formula; method; remark; Al–I bond distance in the adsorbate [Å]
Al(CH3CH(CH3)O)I adsorbed on Al-terminated γ-TiAl(110); rev-vdW-DF2; -; 2.58
Al(CH2CHCH2)I2 adsorbed on Al/Ni-terminated NiAl(110); rev-vdW-DF2; "a bond is so stretched that an adsorbate may be little more than its pieces; some starts fell apart, so it may be short-lived"; 2.65